First-principles data

A15 Ta₃Sn; r²SCAN; mean surface energy of the equilibrium shape: 2.05 J/m²; flatness of the equilibrium shape: 1; elongation of the equilibrium shape: 1; sphericity of the equilibrium shape: 0.96; formation energy of a 5 nm particle: 0.213 eV per atom
BiO2 (P21/c); r²SCAN; mean surface energy of the equilibrium shape: 0.54 J/m²; share of the equilibrium shape on its main form of face: 42 %; flatness of the equilibrium shape: 1.42; elongation of the equilibrium shape: 1.24; sphericity of the equilibrium shape: 0.86; formation energy of a 5 nm particle: -1.013 eV per atom
CsCa3BiTi3Ta2O16 (P-1); r²SCAN; mean surface energy of the equilibrium shape: 0.56 J/m²; share of the equilibrium shape on its main form of face: 65 %; flatness of the equilibrium shape: 3.5; elongation of the equilibrium shape: 1.03; sphericity of the equilibrium shape: 0.69; formation energy of a 5 nm particle: -3.011 eV per atom
TaSbO₄F₂ (P3̄m1, no. 164); r²SCAN; mean surface energy of the equilibrium shape: 0.49 J/m²; share of the equilibrium shape on its main form of face: 87 %; flatness of the equilibrium shape: 1
triclinic CaGe₂O₅; r²SCAN; mean surface energy of the equilibrium shape: 0.89 J/m²; share of the equilibrium shape on its main form of face: 43 %; flatness of the equilibrium shape: 1.85; elongation of the equilibrium shape: 1.14; sphericity of the equilibrium shape: 0.85; formation energy of a 5 nm particle: -2.131 eV per atom
Hf₁₁Sn₂N₁₀ (P6̄m2, no. 187); r²SCAN; mean surface energy of the equilibrium shape: 0.76 J/m²; share of the equilibrium shape on its main form of face: 71 %; flatness of the equilibrium shape: 5.41; elongation of the equilibrium shape: 1; sphericity of the equilibrium shape: 0.60; formation energy of a 5 nm particle: -1.522 eV per atom
Sc₅B₈Bi₂ (P6̄m2, no. 187); r2SCAN+rVV10; mean surface energy of the equilibrium shape: 0.50 J/m²; share of the equilibrium shape on its main form of face: 83 %; flatness of the equilibrium shape: 9.38; elongation of the equilibrium shape: 1
Cs₃Bi₂Ta₃O₁₂ (P2₁/m, no. 11); r2SCAN+rVV10; mean surface energy of the equilibrium shape: 0.26 J/m²; share of the equilibrium shape on its main form of face: 68 %; flatness of the equilibrium shape: 4.05; elongation of the equilibrium shape: 1.04; sphericity of the equilibrium shape: 0.64; formation energy of a 5 nm particle: -2.386 eV per atom
Li₂Mg₂Hf₃B₁₀ (P3m1, no. 156); r²SCAN; mean surface energy of the equilibrium shape: 0.82 J/m²; share of the equilibrium shape on its main form of face: 78 %; flatness of the equilibrium shape: 7.19; elongation of the equilibrium shape: 1; sphericity of the equilibrium shape: 0.53; formation energy of a 5 nm particle: -0.504 eV per atom
LiAl₃ (P6₃/mmc, no. 194); r²SCAN; mean surface energy of the equilibrium shape: 0.78 J/m²; share of the equilibrium shape on its main form of face: 38 %; flatness of the equilibrium shape: 1; elongation of the equilibrium shape: 1.15; sphericity of the equilibrium shape: 0.94; formation energy of a 5 nm particle: 0.041 eV per atom
KCu₂PSe₄ (P3₁21, no. 152); r2SCAN+rVV10; mean surface energy of the equilibrium shape: 0.40 J/m²; share of the equilibrium shape on its main form of face: 41 %; flatness of the equilibrium shape: 1.13; elongation of the equilibrium shape: 1; sphericity of the equilibrium shape: 0.93; formation energy of a 5 nm particle: -0.384 eV per atom
KBC₇ (Pm, no. 6); r²SCAN; mean surface energy of the equilibrium shape: 0.58 J/m²; share of the equilibrium shape on its main form of face: 82 %; flatness of the equilibrium shape: 9.18; elongation of the equilibrium shape: 1.05; sphericity of the equilibrium shape: 0.45